the gas-phase abstraction Ir(acac)(cod) + H → Ir(cyclo[CH2CH2CHCHCH2CHCHCH])(acac) + H2, acac: acetylacetonate, cod: 1,5-cyclooctadiene
functional: ωB97X-D3(BJ)
R_C–H (reacting bond in reactant 1): 1.10 angstrom
Mayer bond order of the reacting C-H bond in the first reactant: 0.94
q(Ir) (Hirshfeld, reactant 1): 0.20 e
Hirshfeld atomic charge of the carbon at the reaction centre in the first reactant: -0.07 e